(101) surface of α-cristobalite SiO2 bearing 4.9 single silanols per nm², with 0.6 HF per nm² added, recoil ejection of SiF from the surface, outward momentum normal to the surface imparted to the entire SiF moiety, attached via 3 Si–O bonds with its Si lying 3.13 Å beneath the topmost atom, 1.63 nm² simulation cell, 0 K
functional: r2SCAN molecular dynamics
remark: not checked against measurements
estimated residual outward kinetic energy of SiF after escape, for a recoil energy of 27.94 eV: 1.03 eV
estimated residual outward kinetic energy of SiF after escape, for a recoil energy of 28.84 eV: 3.75 eV